Calculated properties

| Compound | Symmetry | Functional | Electronic density of states near the Fermi level (within about 0.4 eV) [states/eV per atom] |
|---|---|---|---|
| WSnS$_4$ | #31 | r2SCAN+rVV10 | 0.308 |